1. Na2ZnBr4 [Cmmm]: GLLB-SC calculated band gap 5.5 eV